Crystal  Space group  Method  Remark  Heat of formation [eV atom⁻¹]  expt.
C20H10I8O4  P-1  LDA  doubtful: it includes the strain energy of another functional's geometry  -0.12  -
K8NaLi3As4  Imm2  r2SCAN  -  -0.54  -
MgMn2O3  C2/m  PBEsol  -  -1.73  -
Al2SnTe  I-42d  SevenNet-0 (machine-learned potential)  -  -0.11  -
lanthanum gallate  Imma  HSE06  -  -2.85  -
Sc2TeS  P4/mmm  r2SCAN-L  -  -1.44  -
Hf2Ta2C3  C2/m  PBEsol  -  -0.86  -
double perovskite strontium aluminum tantalate  -  WC  -  -3.16  -
β-zirconium monosilicide  Cmcm  LDA  doubtful: it includes the strain energy of another functional's geometry  -1.02  ZrSi (B27, Pnma): formation enthalpy = -35.3 kcal/mol, or -0.765 eV/atom (298 K)
SrCaPtCuAl4  P1  BEEF-vdW  doubtful: it includes the strain energy of another functional's geometry  -0.52  -
ZnNi5  P6/mmm  HSE06  doubtful: it includes the strain energy of another functional's geometry  0.12  -
NaPbCoH6  F-43m  r2SCAN  -  -0.05  -
Ti3PtS8  R-3m  vdW-DF-C09  doubtful: it includes the strain energy of another functional's geometry  -1.36  -
MgY2S3  P-3m1  r2SCAN  -  -2.07  -
SrCoAl2  P2_1/m  r2SCAN  -  -0.25  -
RbCuInF6  P-31m  r2SCAN  -  -2.41  -